Relaxed structures from a DFT study of the aqueous cleavage of the In-O bond of In(OH)2(H2O)-OSi(OH)3 (a cluster model of a silicate of In) by H3PO4; 3 further explicit waters

They can include metastable forms and fragments. Learned potentials proposed many of the starting structures.

The reactants' complex (16 H, 1 In, 14 O, 1 P and 1 Si atoms, singlet), relaxed in B3LYP-D4 in a continuum of water:
33
pbc="F F F"
O 0.692 3.166 1.957
Si -0.187 2.149 1.005
O -0.016 2.74 -0.525
O -1.767 2.247 1.422
O 0.339 0.618 1.094
In -0.826 -1.111 0.648
O 0.985 -2.332 0.185
O -2.666 -0.218 1.076
O -0.866 -0.821 -1.563
O 1.832 -0.899 -1.851
P 2.552 0.375 -1.45
O 4.07 0.333 -1.964
O 2.725 0.396 0.133
O 1.966 1.662 -1.95
O -0.47 -1.824 2.775
O -1.935 1.557 -2.131
O -1.827 -3.14 0.418
H 0.699 2.993 2.911
H 0.754 2.389 -1.057
H -2.253 1.375 1.301
H 1.459 -1.883 -0.58
H 4.526 -0.51 -1.799
H 0.079 -0.779 -1.866
H -1.285 0.051 -1.821
H -0.266 -1.093 3.383
H 1.615 -2.363 0.923
H 1.818 0.436 0.596
H -1.225 -2.292 3.171
H -3.282 -0.331 0.337
H -1.299 2.114 -1.622
H -1.823 1.821 -3.057
H -1.372 -3.738 -0.2
H -2.746 -3.086 0.103

The products' complex (16 H, 1 In, 14 O, 1 P and 1 Si atoms, singlet), relaxed in B3LYP-D4 in a continuum of water:
33
pbc="F F F"
O -2.6 -0.287 -1.735
Si -3.246 -0.843 -0.333
O -4.866 -0.996 -0.495
O -2.834 0.189 0.885
O -2.726 -2.339 0.038
In 0.902 -0.86 0.412
O 2.634 -0.809 -0.987
O -0.128 -2.504 -0.324
O 2.185 -2.175 1.755
O 0.968 2.663 0.016
P -0.326 2.093 -0.552
O -1.584 2.401 0.219
O -0.567 2.734 -2.017
O -0.164 0.561 -0.797
O -0.56 -0.606 2.126
O 3.016 1.732 -1.592
O 1.988 0.776 1.479
H -1.661 -0.003 -1.619
H -5.401 -0.194 -0.59
H -2.434 1.079 0.628
H 2.827 0.142 -1.265
H -1.731 -2.477 -0.07
H 1.698 -2.922 2.142
H 2.581 -1.704 2.509
H -1.452 -0.327 1.779
H 2.479 -1.31 -1.805
H 0.188 2.624 -2.619
H -0.291 0.088 2.75
H 0.258 -3.328 0.009
H 3.872 2.08 -1.301
H 2.341 2.172 -1.017
H 2.951 0.728 1.363
H 1.685 1.62 1.01

An intermediate (16 H, 1 In, 14 O, 1 P and 1 Si atoms, singlet), relaxed in B3LYP-D4 in a continuum of water:
33
pbc="F F F"
O -1.558 -1.357 -2.447
Si -2.192 -1.484 -0.913
O -3.008 -2.915 -0.907
O -3.281 -0.312 -0.606
O -0.917 -1.5 0.068
In 0.796 -0.264 0.016
O 2.109 -1.962 0.603
O 1.073 -0.899 -2.124
O 0.629 0.35 2.163
O -0.415 2.661 1.564
P -1.086 2.449 0.205
O -2.545 2.071 0.258
O -1.049 3.857 -0.596
O -0.249 1.463 -0.65
O 0.208 -3.742 1.003
O 2.248 3.116 1.245
O 2.661 0.916 -0.112
H -2.141 -1.173 -3.197
H -3.639 -3.077 -0.19
H -2.972 0.59 -0.291
H 1.53 -2.758 0.812
H 1.468 -0.216 -2.691
H 0.028 -0.221 2.669
H 0.19 1.26 2.116
H -0.365 -3.014 0.638
H 2.64 -1.786 1.397
H -0.155 4.234 -0.666
H 0.172 -4.454 0.346
H 0.158 -1.062 -2.477
H 1.266 3.054 1.385
H 2.387 3.927 0.732
H 2.569 1.788 0.396
H 3.439 0.463 0.252

An intermediate (16 H, 1 In, 14 O, 1 P and 1 Si atoms, singlet), relaxed in B3LYP-D4 in a continuum of water:
33
pbc="F F F"
O -3.063 -2.315 -1.252
Si -2.2 -1.042 -0.71
O -3.093 -0.463 0.518
O -1.916 0.027 -1.905
O -0.697 -1.507 -0.173
In 1.244 -0.337 0.071
O 2.148 -1.974 0.972
O 1.867 -0.984 -2.013
O 0.515 0.347 2.069
O 1.678 3.193 -0.24
P 0.296 2.796 -0.724
O -0.874 3.309 0.077
O 0.062 3.399 -2.209
O 0.224 1.244 -0.912
O -1.822 1.549 1.773
O 0.028 -3.535 1.25
O 3.006 1.031 0.155
H -2.752 -2.793 -2.035
H -2.706 0.3 1.023
H -1.135 0.609 -1.708
H 2.854 -2.328 0.41
H 1.396 -0.5 -2.714
H 0.448 -0.38 2.71
H -0.389 0.783 2.039
H -2.221 1.993 2.536
H -0.268 -3.536 2.173
H 0.788 3.199 -2.823
H -0.588 -2.34 0.399
H 1.717 -1.926 -2.198
H 0.921 -3.077 1.25
H -1.523 2.272 1.138
H 2.605 1.962 0.033
H 3.451 1.025 1.018

An intermediate (16 H, 1 In, 14 O, 1 P and 1 Si atoms, singlet), relaxed in B3LYP-D4 in a continuum of water:
33
pbc="F F F"
O 1.626 2.032 2.059
Si 2.055 0.528 1.616
O 1.748 -0.628 2.714
O 3.658 0.668 1.318
O 1.203 0.07 0.266
In -0.704 -1.156 0.187
O 0.019 -2.336 1.747
O 0.234 -2.369 -1.432
O -1.72 0.038 1.803
O 0.646 1.451 -1.781
P -0.881 1.564 -1.724
O -1.397 2.782 -1.002
O -1.433 1.708 -3.236
O -1.485 0.241 -1.182
O -0.983 2.575 1.601
O 1.453 -0.764 -3.112
O -2.579 -2.38 -0.116
H 0.677 2.293 1.934
H 1.109 -1.36 2.425
H 4.177 -0.144 1.212
H 0.464 -3.121 1.394
H 0.723 -1.797 -2.108
H -1.492 1.015 1.793
H -1.508 -0.282 2.695
H -1.45 3.264 2.097
H 2.419 -0.836 -3.068
H -1.144 0.989 -3.823
H 1.123 0.696 -0.546
H -0.41 -2.896 -1.932
H 1.23 0.105 -2.685
H -1.159 2.745 0.626
H -2.882 -2.836 0.689
H -3.339 -1.859 -0.427
